r2SCAN with a full core hole predicts that an O atom (neighbours In at 2.01 Å (which has 4 O), In at 2.07 Å (6 O), In at 2.14 Å (5 O)) in amorphous oxide of In and Zn in the atomic ratio 2:1 (pristine structure from quench run 2, 1 eV line broadening, absolute energy scale set by the measured peak of ZnO) (remark: such values missed their lab check; a learned potential made the glass) has a photon energy at which the O K-edge absorption cross section first reaches 0.25 Mb of 531.18 eV, an O K-edge XAS centroid (528–548 eV) of 538.58 eV, an O K-edge XANES peak energy (peak 1 of 3) of 532.7 eV, an O K-edge NEXAFS peak energy (2nd peak out of 3) of 535.4 eV and an E_peak (O K-edge absorption, peak 3 of 3) of 539.4 eV. r2SCAN with half a core hole predicts that an O atom (neighbours Ga at 1.90 Å (which has 5 O), Ga at 1.98 Å (6 O), In at 2.25 Å (6 O), In at 2.29 Å (6 O)) in amorphous oxide of In and Ga in the atomic ratio 2:1 (pristine structure from quench run 2, 1 eV line broadening, absolute energy scale set by the measured peak of ZnO) (remark: such values missed their lab check; a learned potential made the glass) has a photon energy at which the O K-edge absorption cross section first reaches 0.25 Mb of 532.38 eV, an O K-edge XAS centroid (528–548 eV) of 539.05 eV, an O K-edge XANES peak energy (peak 1 of 2) of 535.1 eV and an O K-edge NEXAFS peak energy (2nd peak out of 2) of 540.5 eV. r2SCAN with a full core hole predicts that an O atom (neighbours Ga at 1.85 Å (which has 4 O), Ga at 1.90 Å (5 O), Ga at 2.05 Å (5 O)) in amorphous In-Ga-Zn oxide (In:Ga:Zn = 1:2:1) (defect-free, quenched sample 8, 1 eV broadening, energy scale calibrated to ZnO's measured peak) (remark: such values missed their lab check; a learned potential made the glass) has a photon energy at which the O K-edge absorption cross section first reaches 0.25 Mb of 532.37 eV, an O K-edge XAS centroid (528–548 eV) of 538.71 eV, an O K-edge XANES peak energy (peak 1 of 3) of 534.7 eV, an O K-edge NEXAFS peak energy (2nd peak out of 3) of 539.0 eV and an E_peak (O K-edge absorption, peak 3 of 3) of 542.5 eV. r2SCAN with a full core hole predicts that an O atom (neighbours Ga at 1.77 Å (which has 4 O), Ga at 1.80 Å (4 O); 2.2 Å from the defect) at an O vacancy (charge +2; the missing O was bonded to 1 In and 2 Ga; nearest metals Ga at 2.0 Å, In at 2.4 Å, Ga at 2.5 Å, Ga at 3.4 Å and Ga at 3.7 Å) in amorphous oxide of In and Ga in the atomic ratio 1:5 (broadening width 1 eV, energies corrected to reproduce the experimental peak in ZnO) (remark: such values missed their lab check; a learned potential made the glass; the structure isn't a minimum in HSE06; includes a lasting rearrangement of the glass) has a photon energy at which the O K-edge absorption cross section first reaches 0.25 Mb of 531.30 eV, an O K-edge XAS centroid (528–548 eV) of 538.56 eV, an O K-edge XANES peak energy (peak 1 of 4) of 533.2 eV, an O K-edge NEXAFS peak energy (2nd peak out of 4) of 536.1 eV, an E_peak (O K-edge absorption, peak 3 of 4) of 541.6 eV and an energy of the 4th of 4 peaks in the oxygen K-edge X-ray absorption spectrum of 543.9 eV. LAK with a full core hole on r2SCAN geometries predicts that an O atom (neighbours Ga at 1.91 Å (which has 4 O), Ga at 1.95 Å (4 O), In at 2.15 Å (5 O); 1.7 Å from the defect) at an O vacancy (charge +2; the missing O was bonded to 1 In and 2 Ga; nearest metals Ga at 1.8 Å, In at 2.1 Å, Ga at 2.6 Å, Ga at 3.2 Å and In at 3.3 Å) in amorphous oxide of In and Ga in the atomic ratio 1:2 (broadening width 1 eV, energies corrected to reproduce the experimental peak in ZnO) (remark: such values missed their lab check; a learned potential made the glass; includes a lasting rearrangement of the glass) has a photon energy at which the O K-edge absorption cross section first reaches 0.25 Mb of 532.03 eV, an O K-edge XAS centroid (528–548 eV) of 538.40 eV, an O K-edge XANES peak energy (peak 1 of 3) of 533.2 eV, an O K-edge NEXAFS peak energy (2nd peak out of 3) of 537.0 eV and an E_peak (O K-edge absorption, peak 3 of 3) of 543.2 eV. LAK with a full core hole on r2SCAN geometries gives a random O atom in amorphous InGaZnO_x (In/Ga/Zn molar ratio 1/3/2) (defects: none) (remark: such values missed their lab check; a learned potential made the glass) a mean of 64 site-resolved O K-edge NEXAFS onsets (threshold of 0.25 Mb, spectra broadened by 1 eV and calibrated to the experimental peak of ZnO) of 532.34 eV, a lowest O K-edge XAS onset energy among 64 sites (at a cross section of 0.25 Mb, broadened by 1 eV, aligned to the experimental ZnO peak) of 531.23 eV, an O K-edge XANES onset energy (maximum across 64 sites, 0.25 Mb cross-section criterion, 1 eV broadening, energy scale aligned with the measured ZnO peak) of 533.26 eV, an O K-edge onset std. dev. (1σ, 64 sites) of 0.45 eV, an average O K-edge NEXAFS onset energy (17 sites each bonded to 2 Ga and 1 Zn, 0.25 Mb cross-section criterion, 1 eV broadening, aligned using the experimental ZnO peak) of 532.58 eV and a mean O K-edge absorption onset over the 7 sites bonded to 3 Ga (cross-section threshold 0.25 Mb, 1 eV broadening, calibrated to the measured ZnO peak) of 532.90 eV. r2SCAN with a full core hole predicts that the O atom (of those within 4 Å) whose 1s level changes most at an O vacancy (charge +2) in amorphous InGaZnO_x (In/Ga/Zn molar ratio 2/3/1) (remark: such values missed their lab check; a learned potential made the glass; some sites include a lasting rearrangement of the glass) has a mean of 36 site-resolved O K-edge NEXAFS onsets (threshold of 0.25 Mb, spectra broadened by 1 eV and calibrated to the experimental peak of ZnO) of 532.01 eV, a lowest O K-edge XAS onset energy among 36 sites (at a cross section of 0.25 Mb, broadened by 1 eV, aligned to the experimental ZnO peak) of 530.45 eV, an O K-edge XANES onset energy (maximum across 36 sites, 0.25 Mb cross-section criterion, 1 eV broadening, energy scale aligned with the measured ZnO peak) of 532.92 eV, an O K-edge onset std. dev. (1σ, 36 sites) of 0.53 eV, an average O K-edge NEXAFS onset energy (8 sites each bonded to 2 In and 1 Ga, 0.25 Mb cross-section criterion, 1 eV broadening, aligned using the experimental ZnO peak) of 531.65 eV and a mean O K-edge absorption onset over the 5 sites bonded to 2 In, 1 Ga and 1 Zn (cross-section threshold 0.25 Mb, 1 eV broadening, calibrated to the measured ZnO peak) of 531.86 eV. r2SCAN with a full core hole predicts that an O atom (neighbours Ga at 1.88 Å (which has 4 O), Ga at 1.93 Å (4 O), In at 2.31 Å (6 O); 2.22 Å from the defect) at an O vacancy (charge +2; the missing O was bonded to 1 Ga and 2 Zn; nearest metals Ga at 2.2 Å, Zn at 2.4 Å, Zn at 2.6 Å, Ga at 3.2 Å and Ga at 3.5 Å) in amorphous InGaZnO_x (In/Ga/Zn molar ratio 1/4/1) (broadening width 1 eV, energies corrected to reproduce the experimental peak in ZnO) (remark: such values missed their lab check; a learned potential made the glass; includes a lasting rearrangement of the glass) has a photon energy at which the O K-edge absorption cross section first reaches 0.25 Mb of 531.68 eV, an O K-edge XAS centroid (528–548 eV) of 538.75 eV, an O K-edge XANES peak energy (peak 1 of 3) of 532.9 eV, an O K-edge NEXAFS peak energy (2nd peak out of 3) of 536.5 eV and an E_peak (O K-edge absorption, peak 3 of 3) of 541.2 eV. r2SCAN with a full core hole gives an O atom (neighbours In at 2.04 Å (which has 5 O), In at 2.11 Å (5 O), In at 2.14 Å (5 O); 2.62 Å from the defect) at an O vacancy (charge +2; the missing O was bonded to 4 In; nearest metals In at 2.1 Å, In at 2.4 Å, In at 2.4 Å, In at 2.7 Å and In at 3.6 Å) in amorphous InGaZnO_x (In/Ga/Zn molar ratio 10/1/1) (broadening width 1 eV, energies corrected to reproduce the experimental peak in ZnO) (remark: such values missed their lab check; a learned potential made the glass) a photon energy at which the O K-edge absorption cross section first reaches 0.25 Mb of 531.08 eV, an O K-edge XAS centroid (528–548 eV) of 538.30 eV, an O K-edge XANES peak energy (peak 1 of 4) of 533.9 eV, an O K-edge NEXAFS peak energy (2nd peak out of 4) of 536.3 eV, an E_peak (O K-edge absorption, peak 3 of 4) of 539.3 eV and an energy of the 4th of 4 peaks in the oxygen K-edge X-ray absorption spectrum of 543.2 eV. LAK with a full core hole on r2SCAN geometries gives an O atom (neighbours In at 2.01 Å (which has 6 O), In at 2.05 Å (6 O), In at 2.11 Å (6 O)) in amorphous In2O3 (defect-free, quenched sample 7, 1 eV broadening, energy scale calibrated to ZnO's measured peak) (remark: such values missed their lab check; a learned potential made the glass) a photon energy at which the O K-edge absorption cross section first reaches 0.25 Mb of 531.34 eV, an O K-edge XAS centroid (528–548 eV) of 538.34 eV, an O K-edge XANES peak energy (peak 1 of 2) of 533.9 eV and an O K-edge NEXAFS peak energy (2nd peak out of 2) of 539.4 eV. r2SCAN with a full core hole predicts that an O atom (of a hydroxyl; neighbours In at 2.25 Å (which has 6 O), In at 2.25 Å (6 O), In at 2.63 Å (6 O); H at 0.972 Å; 0.97 Å from the defect) at interstitial H (charge +1; as a hydroxyl; nearest metals Ga at 2.5 Å, In at 2.5 Å, In at 2.6 Å, In at 2.6 Å and In at 3.1 Å) in amorphous oxide of In and Ga in the atomic ratio 3:1 (broadening width 1 eV, energies corrected to reproduce the experimental peak in ZnO) (remark: such values missed their lab check; a learned potential made the glass) has a photon energy at which the O K-edge absorption cross section first reaches 0.25 Mb of 533.52 eV, an O K-edge XAS centroid (528–548 eV) of 538.85 eV, an O K-edge XANES peak energy (peak 1 of 2) of 535.5 eV and an O K-edge NEXAFS peak energy (2nd peak out of 2) of 538.0 eV. r2SCAN with half a core hole predicts that an O atom (of a hydroxyl; neighbours In at 2.17 Å (which has 5 O), In at 2.33 Å (6 O), In at 2.34 Å (5 O); H at 0.970 Å; 0.97 Å from the defect) at interstitial H (charge +1; as a hydroxyl; nearest metals In at 2.5 Å, In at 2.5 Å, In at 2.6 Å, In at 2.7 Å and In at 3.5 Å) in amorphous oxide of In and Zn in the atomic ratio 1:2 (broadening width 1 eV, energies corrected to reproduce the experimental peak in ZnO) (remark: such values missed their lab check; a learned potential made the glass; includes a lasting rearrangement of the glass) has a photon energy at which the O K-edge absorption cross section first reaches 0.25 Mb of 533.08 eV, an O K-edge XAS centroid (528–548 eV) of 539.60 eV, an O K-edge XANES peak energy (peak 1 of 3) of 537.7 eV, an O K-edge NEXAFS peak energy (2nd peak out of 3) of 540.4 eV and an E_peak (O K-edge absorption, peak 3 of 3) of 544.8 eV. r2SCAN with half a core hole gives an O atom (of a hydroxyl; neighbours In at 2.02 Å (which has 4 O), In at 2.12 Å (5 O); H at 0.996 Å; 1.0 Å from the defect) at interstitial H (charge +1; as a hydroxyl; nearest metals Zn at 2.4 Å, In at 2.5 Å, In at 2.7 Å, In at 2.7 Å and Zn at 3.6 Å) in low-density a-InGaZnO₄ (ρ = 5.24 g/cm³) (broadening width 1 eV, energies corrected to reproduce the experimental peak in ZnO) (remark: such values missed their lab check; a learned potential made the glass) a photon energy at which the O K-edge absorption cross section first reaches 0.25 Mb of 532.63 eV, an O K-edge XAS centroid (528–548 eV) of 540.25 eV, an O K-edge XANES peak energy (peak 1 of 3) of 534.0 eV, an O K-edge NEXAFS peak energy (2nd peak out of 3) of 539.6 eV and an E_peak (O K-edge absorption, peak 3 of 3) of 541.4 eV. r2SCAN with half a core hole predicts that an O atom (neighbours Ga at 1.83 Å (which has 4 O), Zn at 1.89 Å (4 O), Zn at 1.90 Å (4 O)) in amorphous oxide of Ga and Zn in the atomic ratio 1:1 (pristine structure from quench run 3, 1 eV line broadening, absolute energy scale set by the measured peak of ZnO) (remark: such values missed their lab check; a learned potential made the glass) has a photon energy at which the O K-edge absorption cross section first reaches 0.25 Mb of 532.17 eV, an O K-edge XAS centroid (528–548 eV) of 539.05 eV, an O K-edge XANES peak energy (peak 1 of 3) of 536.1 eV, an O K-edge NEXAFS peak energy (2nd peak out of 3) of 538.7 eV and an E_peak (O K-edge absorption, peak 3 of 3) of 542.4 eV. r2SCAN with half a core hole gives an O atom (of a hydroxyl; neighbours Ga at 1.87 Å (which has 4 O), Ga at 1.98 Å (5 O); H at 0.983 Å; 0.98 Å from the defect) at interstitial H (charge +1; as a hydroxyl; nearest metals Ga at 2.4 Å, Ga at 2.5 Å, Ga at 2.8 Å, Ga at 3.0 Å and Ga at 3.1 Å) in amorphous Ga₂O₃ (broadening width 1 eV, energies corrected to reproduce the experimental peak in ZnO) (remark: such values missed their lab check; a learned potential made the glass; includes a lasting rearrangement of the glass) a photon energy at which the O K-edge absorption cross section first reaches 0.25 Mb of 534.01 eV, an O K-edge XAS centroid (528–548 eV) of 540.73 eV, an O K-edge XANES peak energy (peak 1 of 4) of 535.7 eV, an O K-edge NEXAFS peak energy (2nd peak out of 4) of 538.8 eV, an E_peak (O K-edge absorption, peak 3 of 4) of 540.8 eV and an energy of the 4th of 4 peaks in the oxygen K-edge X-ray absorption spectrum of 547.0 eV. r2SCAN with half a core hole gives an O atom (neighbours Ga at 1.84 Å (which has 4 O), Zn at 2.04 Å (3 O), Zn at 2.06 Å (4 O), Zn at 2.10 Å (5 O); 2.65 Å from the defect) at an O vacancy (charge 0; the missing O was bonded to 1 Ga and 2 Zn; nearest metals Ga at 1.5 Å, Zn at 1.6 Å, Zn at 2.5 Å, Ga at 3.2 Å and Ga at 3.5 Å) in amorphous oxide of Ga and Zn in the atomic ratio 5:1 (broadening width 1 eV, energies corrected to reproduce the experimental peak in ZnO) (remark: such values missed their lab check; a learned potential made the glass) a photon energy at which the O K-edge absorption cross section first reaches 0.25 Mb of 532.34 eV, an O K-edge XAS centroid (528–548 eV) of 538.81 eV, an O K-edge XANES peak energy (peak 1 of 4) of 535.0 eV, an O K-edge NEXAFS peak energy (2nd peak out of 4) of 538.2 eV, an E_peak (O K-edge absorption, peak 3 of 4) of 541.3 eV and an energy of the 4th of 4 peaks in the oxygen K-edge X-ray absorption spectrum of 546.0 eV. r2SCAN with a full core hole predicts that an O atom (neighbours Zn at 1.94 Å (which has 4 O), Zn at 2.02 Å (4 O), Zn at 2.10 Å (4 O), In at 2.11 Å (5 O)) in amorphous oxide of In and Zn in the atomic ratio 1:5 (pristine structure from quench run 3, 1 eV line broadening, absolute energy scale set by the measured peak of ZnO) (remark: such values missed their lab check; a learned potential made the glass) has a photon energy at which the O K-edge absorption cross section first reaches 0.25 Mb of 531.50 eV, an O K-edge XAS centroid (528–548 eV) of 538.33 eV, an O K-edge XANES peak energy (peak 1 of 4) of 532.8 eV, an O K-edge NEXAFS peak energy (2nd peak out of 4) of 534.9 eV, an E_peak (O K-edge absorption, peak 3 of 4) of 537.2 eV and an energy of the 4th of 4 peaks in the oxygen K-edge X-ray absorption spectrum of 538.9 eV. r2SCAN with a full core hole gives an O atom (neighbours Zn at 1.88 Å (which has 4 O), Zn at 1.89 Å (3 O), Zn at 1.91 Å (4 O); 3.21 Å from the defect) at an O vacancy (charge 0; the missing O was bonded to 1 Ga and 3 Zn; nearest metals Zn at 1.6 Å, Zn at 1.7 Å, Ga at 1.8 Å, Zn at 2.3 Å and Zn at 3.5 Å) in amorphous oxide of Ga and Zn in the atomic ratio 1:2 (broadening width 1 eV, energies corrected to reproduce the experimental peak in ZnO) (remark: such values missed their lab check; a learned potential made the glass) a photon energy at which the O K-edge absorption cross section first reaches 0.25 Mb of 531.73 eV, an O K-edge XAS centroid (528–548 eV) of 538.77 eV, an O K-edge XANES peak energy (peak 1 of 4) of 533.3 eV, an O K-edge NEXAFS peak energy (2nd peak out of 4) of 536.6 eV, an E_peak (O K-edge absorption, peak 3 of 4) of 538.8 eV and an energy of the 4th of 4 peaks in the oxygen K-edge X-ray absorption spectrum of 542.6 eV. r2SCAN with a full core hole predicts that the O atom (of those within 4 Å) whose 1s level changes most at an O vacancy (charge 0) in amorphous oxide of Ga and Zn in the atomic ratio 1:5 (remark: such values missed their lab check; a learned potential made the glass; some sites include a lasting rearrangement of the glass) has a mean of 28 site-resolved O K-edge NEXAFS onsets (threshold of 0.25 Mb, spectra broadened by 1 eV and calibrated to the experimental peak of ZnO) of 531.90 eV, a lowest O K-edge XAS onset energy among 28 sites (at a cross section of 0.25 Mb, broadened by 1 eV, aligned to the experimental ZnO peak) of 531.16 eV, an O K-edge XANES onset energy (maximum across 28 sites, 0.25 Mb cross-section criterion, 1 eV broadening, energy scale aligned with the measured ZnO peak) of 532.68 eV, an O K-edge onset std. dev. (1σ, 28 sites) of 0.38 eV, an average O K-edge NEXAFS onset energy (8 sites each bonded to 1 Ga and 2 Zn, 0.25 Mb cross-section criterion, 1 eV broadening, aligned using the experimental ZnO peak) of 531.86 eV and an average O K-edge NEXAFS onset energy (6 sites each bonded to 1 Ga and 3 Zn, 0.25 Mb cross-section criterion, 1 eV broadening, aligned using the experimental ZnO peak) of 532.26 eV. r2SCAN with a full core hole predicts that an O atom (neighbours Ga at 1.83 Å (which has 4 O), Zn at 1.90 Å (4 O), In at 2.11 Å (6 O)) in amorphous InGaZnO_x (In/Ga/Zn molar ratio 2/1/1) (pristine structure from quench run 7, 1 eV line broadening, absolute energy scale set by the measured peak of ZnO) (remark: such values missed their lab check; a learned potential made the glass) has a photon energy at which the O K-edge absorption cross section first reaches 0.25 Mb of 532.29 eV, an O K-edge XAS centroid (528–548 eV) of 538.79 eV, an O K-edge XANES peak energy (peak 1 of 3) of 533.6 eV, an O K-edge NEXAFS peak energy (2nd peak out of 3) of 536.0 eV and an E_peak (O K-edge absorption, peak 3 of 3) of 538.5 eV. r2SCAN with half a core hole predicts that an O atom (neighbours Zn at 1.98 Å (which has 4 O), In at 2.15 Å (5 O), In at 2.20 Å (5 O), In at 2.27 Å (6 O)) in amorphous InGaZnO_x (In/Ga/Zn molar ratio 2/1/3) (pristine structure from quench run 5, 1 eV line broadening, absolute energy scale set by the measured peak of ZnO) (remark: such values missed their lab check; a learned potential made the glass) has a photon energy at which the O K-edge absorption cross section first reaches 0.25 Mb of 531.54 eV, an O K-edge XAS centroid (528–548 eV) of 538.59 eV, an O K-edge XANES peak energy (peak 1 of 5) of 533.5 eV, an O K-edge NEXAFS peak energy (2nd peak out of 5) of 538.2 eV, an E_peak (O K-edge absorption, peak 3 of 5) of 540.7 eV and an energy of the 4th of 5 peaks in the oxygen K-edge X-ray absorption spectrum of 543.4 eV. LAK with a full core hole on r2SCAN geometries gives an O atom (neighbours Zn at 2.10 Å (which has 4 O), In at 2.19 Å (5 O), Zn at 2.21 Å (5 O), In at 2.30 Å (6 O); 2.35 Å from the defect) at an O vacancy (charge +2; the missing O was bonded to 2 In and 2 Zn; nearest metals Zn at 2.1 Å, In at 2.3 Å, Zn at 2.5 Å, In at 3.0 Å and In at 3.6 Å) in amorphous oxide of In and Zn in the atomic ratio 1:1 (broadening width 1 eV, energies corrected to reproduce the experimental peak in ZnO) (remark: such values missed their lab check; a learned potential made the glass; includes a lasting rearrangement of the glass) a photon energy at which the O K-edge absorption cross section first reaches 0.25 Mb of 531.03 eV, an O K-edge XAS centroid (528–548 eV) of 537.82 eV, an O K-edge XANES peak energy (peak 1 of 2) of 532.8 eV and an O K-edge NEXAFS peak energy (2nd peak out of 2) of 539.3 eV. r2SCAN with half a core hole gives an O atom (neighbours Zn at 1.97 Å (which has 4 O), Zn at 2.00 Å (4 O), Zn at 2.03 Å (4 O), Zn at 2.15 Å (4 O); 2.53 Å from the defect) at an O vacancy (charge +2; the missing O was bonded to 4 Zn; nearest metals Zn at 2.2 Å, Zn at 2.4 Å, Zn at 2.5 Å, Zn at 2.8 Å and Zn at 3.5 Å) in amorphous oxide of In and Zn in the atomic ratio 1:3 (broadening width 1 eV, energies corrected to reproduce the experimental peak in ZnO) (remark: such values missed their lab check; a learned potential made the glass) a photon energy at which the O K-edge absorption cross section first reaches 0.25 Mb of 531.31 eV, an O K-edge XAS centroid (528–548 eV) of 538.52 eV, an O K-edge XANES peak energy (peak 1 of 2) of 535.1 eV and an O K-edge NEXAFS peak energy (2nd peak out of 2) of 543.6 eV. r2SCAN with half a core hole gives an O atom (neighbours Zn at 1.86 Å (which has 4 O), Zn at 1.87 Å (4 O), Zn at 1.93 Å (4 O)) in amorphous InGaZnO_x (In/Ga/Zn molar ratio 1/3/6) (pristine structure from quench run 8, 1 eV line broadening, absolute energy scale set by the measured peak of ZnO) (remark: such values missed their lab check; a learned potential made the glass) a photon energy at which the O K-edge absorption cross section first reaches 0.25 Mb of 531.73 eV, an O K-edge XAS centroid (528–548 eV) of 538.91 eV, an O K-edge XANES peak energy (peak 1 of 2) of 534.9 eV and an O K-edge NEXAFS peak energy (2nd peak out of 2) of 542.7 eV. r2SCAN with a full core hole gives an O atom (of a hydroxyl; neighbours Ga at 1.87 Å (which has 5 O), Ga at 1.98 Å (5 O); H at 0.980 Å; 0.98 Å from the defect) at interstitial H (charge +1; as a hydroxyl; nearest metals Ga at 2.4 Å, Zn at 2.5 Å, Ga at 2.6 Å, Ga at 3.0 Å and Ga at 3.1 Å) in amorphous Ga-Zn oxide (Ga:Zn = 2:1) (1 eV broadening, energy scale calibrated to ZnO's measured peak) (remark: such values missed their lab check; a learned potential made the glass) a photon energy at which the O K-edge absorption cross section first reaches 0.25 Mb of 534.00 eV, an O K-edge XAS centroid (528–548 eV) of 540.04 eV, an O K-edge XANES peak energy (peak 1 of 4) of 535.3 eV, an O K-edge NEXAFS peak energy (2nd peak out of 4) of 536.7 eV, an E_peak (O K-edge absorption, peak 3 of 4) of 540.2 eV and an energy of the 4th of 4 peaks in the oxygen K-edge X-ray absorption spectrum of 545.5 eV. LAK with a full core hole on r2SCAN geometries gives an O atom (of a hydroxyl; neighbours In at 2.12 Å (which has 5 O), In at 2.14 Å (5 O); H at 0.981 Å; 0.98 Å from the defect) at interstitial H (charge +1; as a hydroxyl; nearest metals In at 2.6 Å, In at 2.7 Å, In at 2.7 Å, Zn at 2.9 Å and Ga at 3.0 Å) in amorphous InGaZnO_x (In/Ga/Zn molar ratio 3/1/2) (broadening width 1 eV, energies corrected to reproduce the experimental peak in ZnO) (remark: such values missed their lab check; a learned potential made the glass; the structure isn't a minimum in HSE06) a photon energy at which the O K-edge absorption cross section first reaches 0.25 Mb of 533.15 eV, an O K-edge XAS centroid (528–548 eV) of 539.25 eV, an O K-edge XANES peak energy (peak 1 of 2) of 534.6 eV and an O K-edge NEXAFS peak energy (2nd peak out of 2) of 538.4 eV. LAK with a full core hole on r2SCAN geometries predicts that an O atom (neighbours Zn at 1.99 Å (which has 3 O), In at 2.13 Å (5 O), In at 2.25 Å (6 O), In at 2.41 Å (5 O); 2.51 Å from the defect) at an O vacancy (charge 0; the missing O was bonded to 2 In and 2 Zn; nearest metals Zn at 1.6 Å, Zn at 1.7 Å, In at 2.0 Å, In at 2.3 Å and Ga at 3.3 Å) in amorphous InGaZnO_x (In/Ga/Zn molar ratio 5/1/3) (broadening width 1 eV, energies corrected to reproduce the experimental peak in ZnO) (remark: such values missed their lab check; a learned potential made the glass; the structure isn't a minimum in HSE06) has a photon energy at which the O K-edge absorption cross section first reaches 0.25 Mb of 530.65 eV, an O K-edge XAS centroid (528–548 eV) of 538.11 eV, an O K-edge XANES peak energy (peak 1 of 2) of 532.9 eV and an O K-edge NEXAFS peak energy (2nd peak out of 2) of 537.9 eV. LAK with a full core hole on r2SCAN geometries gives an O atom (neighbours Ga at 1.84 Å (which has 4 O), Ga at 1.92 Å (5 O), In at 2.08 Å (6 O)) in amorphous InGaZnO_x (In/Ga/Zn molar ratio 3/2/1) (pristine structure from quench run 3, 1 eV line broadening, absolute energy scale set by the measured peak of ZnO) (remark: such values missed their lab check; a learned potential made the glass) a photon energy at which the O K-edge absorption cross section first reaches 0.25 Mb of 532.17 eV, an O K-edge XAS centroid (528–548 eV) of 538.86 eV, an O K-edge XANES peak energy (peak 1 of 4) of 534.0 eV, an O K-edge NEXAFS peak energy (2nd peak out of 4) of 535.9 eV, an E_peak (O K-edge absorption, peak 3 of 4) of 538.3 eV and an energy of the 4th of 4 peaks in the oxygen K-edge X-ray absorption spectrum of 541.8 eV. r2SCAN with half a core hole gives an O atom (neighbours Ga at 1.88 Å (which has 4 O), In at 2.05 Å (4 O), In at 2.13 Å (5 O)) in amorphous oxide of In and Ga in the atomic ratio 1:1 (pristine structure from quench run 7, 1 eV line broadening, absolute energy scale set by the measured peak of ZnO) (remark: such values missed their lab check; a learned potential made the glass) a photon energy at which the O K-edge absorption cross section first reaches 0.25 Mb of 531.60 eV, an O K-edge XAS centroid (528–548 eV) of 538.58 eV, an O K-edge XANES peak energy (peak 1 of 2) of 534.2 eV and an O K-edge NEXAFS peak energy (2nd peak out of 2) of 538.7 eV.